GeC$_{3}$O$_{8}$ (C2) by LDA -> hole effective mass m$_{h}$* harmonically averaged over directions 2.018 m_0
PbSnSTe (Pmmn), -1.2% uniaxial strain along [001] by PET-OMat-S (machine-learned potential) (remark: without LO-TO splitting) -> top zone-centre optical mode 164 cm-1
Ba2SrTi3O9 (P3m1) by MACE-MPA-0+D3(BJ) (machine-learned potential) -> lowest zone-center optical phonon frequency (negative if imaginary) 100.7 cm-1
ZrAl3-type Pd$_{3}$In (I4/mmm), initialized in form 1 of I4/mmm by PET-OMAD-S (machine-learned potential) -> formation energy per atom -0.5 eV per atom
Sr$_{2}$TiMnO$_{6}$ (Fm$\bar{3}$m), sheared by +1.8% between the [001] and [110] axes by LDA (remark: doubtful: the result may have an error that comes from the set-up or the analysis) -> effective mass of electrons 0.51 m_0
K3NbO8 (I-42m) by SCAN (remark: doubtful: it includes the strain energy of another functional's geometry) -> formation energy per atom -1.6 eV per atom
Ni9Ga3C (P4/mmm), -1.5% biaxial strain in the (001) plane by PBE (remark: doubtful: the average over energy may be far from the value at the Fermi level itself, and can even change the other way) -> near-Fermi-level density of states (DOS, window half-width ≈ 0.4 eV) 0.698 states/eV per atom
scandium tantalate (P$\bar{4}$m2) by PBE -> formation energy per atom -3.1 eV per atom
Fe$_{2}$CoPd$_{3}$Ni$_{2}$ (Pmmm) by LDA -> maximum first-shell bond length around palladium 2.632 Å
CdHgTe$_{2}$ (P3m1) by PET-OMAD-S (machine-learned potential) -> formation energy per atom -0.3 eV per atom
Zn$_{5}$SSe$_{2}$Te$_{2}$ (R3m) by PBE -> formation energy per atom -0.6 eV per atom
thallium iodide, ultrathin sheet by PBE -> ionization potential (IP) 5.3 eV
Mo$_{2}$SeTe$_{3}$ (P$\bar{6}$m2), (0001) in-plane biaxial strain of -3% by rev-vdW-DF2 (remark: doubtful) -> E$_{strained}$ − E$_{unstrained}$ 24.14 meV/atom
Cd2SSe (P4/mmm), +1.6% uniaxial strain along [001], other dimensions held by PBEsol+SOC -> E$_{strained}$ − E$_{unstrained}$ 2.124 meV/atom, σ (uniaxial, tension positive) 1.953 GPa
Pt$_{3}$PdGeSi$_{3}$ (Pm), (010) in-plane biaxial strain of +0.5% by AM05 -> calculated energy gap 0.0 eV
AgGaSeTe, ultrathin sheet by PBE (remark: doubtful) -> E$_{vac}$ − E$_{F}$ 4.8 eV
Ge$_{2}$GaSbTe$_{5}$ (Cm) by rev-vdW-DF2 -> atomic volume 30 Å3/atom
Ti$_{5}$RuAlC$_{3}$ (R3m), ε_[0001] = +3%, uniaxial by LDA -> near-Fermi-level density of states (DOS, window half-width ≈ 0.2 eV) 0.465 states/eV per atom, E$_{strained}$ − E$_{unstrained}$ 10.35 meV/atom, σ (uniaxial, tension positive) 8.615 GPa
Mo$_{2}$Rh (Fm$\bar{3}$m), under 3 GPa pressure by revPBE -> near-Fermi-level density of states (DOS, window half-width ≈ 0.2 eV) 1.065 states/eV per atom, average electron speed at the Fermi level 3.836 10⁵ m/s
TiZrN$_{2}$ (P4/mmm) by PBE -> mass per unit volume 6.286 g/cc, mean nearest-neighbor separation 2.222 Å, length of lattice vector a 3.151 Å, cell length c 4.445 Å, mean Ti-site bond distance (CN = 6) 2.226 Å
delafossite copper indium oxide (R$\bar{3}$m), (10$\bar{1}$0) in-plane biaxial strain of -0.8% by PBE -> strain perpendicular to the (10$\bar{1}$0) plane 0.799 %
Mg$_{4}$ZnCdO$_{6}$ (Pm) by PBE -> calculated smallest valence-to-conduction band gap at the same k-point 2.521 eV
ErTaP$_{2}$Cl$_{2}$ (R$\bar{3}$m), under 6 GPa pressure by PBE -> length of lattice vector a 4.740 Å, cell length c 17.44 Å, mass per unit volume 7.062 g/cc, mean nearest-neighbor separation 2.566 Å, mean Er-site bond distance (CN = 8) 2.798 Å
D022 zirconium trialuminide by SevenNet-l3i5 (machine-learned potential) -> atomic volume 18 Å3/atom